Compound; Space group; Case; Method; Remark; Result
cubic diamond (carbon); -; Ge_C-V_C, M_tot = 1 μ_B at q = +1, M_tot = 2 μ_B at q = 0; HISS; this method missed its lab check; "(+1/0) donor level above the valence band 0.38 eV; (+1/0) donor level below the conduction band 5.64 eV"
monoclinic hafnium oxide; P21/c; C_O-Si_Hf, charge +1, spin 1/2, on the O site with 4 Hf at a mean 2.20 Å, about C1 symmetry, nucleus: O with 1 C at 1.44 Å and 3 Hf at 2.12 to 2.37 Å, 1.44 Å from the atom with the most spin; PBEsol on HSE06 geometries; this charge is never the stable one; "isotropic hyperfine parameter a for ¹⁷O -6.19 MHz; A_dip(¹⁷O) (A∥ = A_iso + 2A_dip) -19.6 MHz; ¹⁷O nuclear quadrupole coupling e²Qq/h -6.82 MHz; local spin population from Voronoi analysis 0.116 electrons"
(11-20)-plane 180° domain wall of wz-CuBr; -; inversion domain boundary running along the armchair direction; r2SCAN+rVV10; this method missed its lab check; expansion normal to the domain wall -15 pm
beta-gallium oxide; C2/m; As_Ga, charge 0, on the Ga site with 6 O at 1.94 to 2.07 Å, atom: As with 6 O at 1.91 to 2.38 Å, part of the defect; DFT (r2SCAN); -; QTAIM atomic charge of As in the ground state 1.80 e
Ta on Zr's site in free-standing monolayer 1T-ZrSe2; -; -; r2SCAN+rVV10; "a lower bound, as the guest's own compounds aren't counted; not checked against measurements"; "formation energy of the neutral defect under Zr-rich conditions, with μ_Ta referenced to bcc Ta 2.38 eV; formation energy of the neutral defect under Se-rich conditions, with μ_Ta referenced to bcc Ta -2.11 eV"
silicon (100) surface, initially bare with p(2×2) buckled dimers, after adsorption of 1.7 × 10¹⁴ HF molecules/cm²; -; reaction HF(g) → HF(surface, split or whole), in-plane supercell area: 1.18 nm2; HSE06//r2SCAN+rVV10; r2SCAN+rVV10 missed its lab check on metals; "coverage-averaged reaction energy, 0 → this coverage -2.97 eV; average reaction energy from 0.8 per nm² to this coverage -3.00 eV"
a-InGaO (In:Ga = 3:1); -; "In atom (bonded to 5 O; to 6 O without the defect; 2.65 Å from the defect) at an O vacancy (charge 0; the missing O was bonded to 2 In and 2 Ga; nearest metals Ga at 1.8 Å, In at 1.9 Å, Ga at 2.2 Å, In at 2.7 Å and Ga at 3.3 Å)"; LAK on r2SCAN geometries; "such values missed their lab check, which had only other elements; a learned potential made the glass; it may ionize in a larger cell"; nuclear quadrupole interaction constant C_Q(¹¹⁵In) 259 MHz
P42/nmc tetragonal Hf0.5Zr0.5O2, Mg on 3.12% of cation sites, compensating O vacancies on 1.56% of O sites; -; in-plane lattice fixed to the polar phase's (111) plane at +2% biaxial strain, most stable orientation of this phase, one Zr16Hf15MgO63 special quasirandom structure; DFT (LDA); "the same calculation in r2SCAN+rVV10 missed its lab check; the tetragonal cell is distorted, and is tetragonal only on average"; energy relative to the polar orthorhombic Pca2_1 film 5.8 meV per formula unit